Computed values

Calculations on MgHg<sub>5</sub>SeTe<sub>5</sub> [No. 156] with HSE06 yield a calculated band gap E<sub>g</sub> of 0.2 eV.
With PBEsol, we obtain for Pb<sub>2</sub>SnHf<sub>3</sub>O<sub>9</sub> [No. 65] a ΔH<sub>f</sub> of -2.6 eV/atom.
Calculations on Ca4Sb2S [I-42d] (-0.5% biaxial strain in the (001) plane) with HSE06 yield a calculated band gap E<sub>g</sub> of 1.7 eV.
With vdW-DF2, we obtain for K<sub>2</sub>MoF<sub>6</sub> [No. 164] (remark: doubtful: the result may owe much to the strain of another method's geometry) a calculated band gap E<sub>g</sub> of 0.0 eV.
Calculations on C<sub>2</sub>H<sub>3</sub>N [No. 14] (at 3 gigapascals) with rVV10 yield a CBM effective mass of 1.56 m₀.
With PBEsol, we obtain for Cs<sub>2</sub>MgSi [No. 63] (remark: without LO-TO splitting) an ω<sub>max</sub>(Γ) of 372 cm^-1.
Calculations on Mg2Sc3MnS8 [R-3m] (at 3 GPa) with PBEsol yield a DOS within ~0.4 eV of E<sub>F</sub> of 0.174 states/eV per atom, a spin polarization around the Fermi energy of 58.37 % and a largest atomic spin magnetic moment of 3.552 μ_B.
Calculations on YCo<sub>2</sub>Ge<sub>2</sub> [No. 139] with MS0 yield a DOS within ~0.4 eV of E<sub>F</sub> of 0.393 states/eV per atom.